LiCd$_{2}$AlTe$_{4}$ [I-42m] was studied in MACE-MPA-0+D3(BJ) (machine-learned potential), where its elastic constant C$_{44}$ equals 18.84 GPa, its Hill-averaged Poisson ratio equals 0.345, its longitudinal acoustic velocity (polycrystalline average) equals 3.142 km s⁻¹, its shear sound speed (polycrystalline) equals 1.529 km s⁻¹ and its elastic-constant Debye temperature T$_{D}$ equals 161.2 K.
Within PET-OMat-S (machine-learned potential), V3Pd2Pt [P4/mmm] (+2.4% uniaxial strain along [110], other dimensions held) is found to have a ΔE vs. the undeformed cell of 6.710 meV atom⁻¹ and a uniaxial stress σ (positive in tension) of 6.173 GPa.
GdSn [Pm-3m] was studied in GGA-PBEsol, where its net magnetic moment μ equals 3.60 μ_B/atom.
Within HSE06 hybrid DFT, AgCuAl4 [C2/m] (remark: doubtful: it includes the strain energy of another functional's geometry) is found to have an E$_{form}$ of -0.01 eV atom⁻¹.